Calculated properties

Crystal & Symmetry & Method & Remark & Formation enthalpy [eV per atom] \\
\hline
InB3P4 & P-43m & PET-OMAD-S (machine-learned potential) & - & 0.02 \\
vanadium tin selenide (VSnSe$_4$) & P$\bar{3}$m1, no. 164 & DFT (LDA) & doubtful: it includes the strain energy of another functional's geometry & -0.42 \\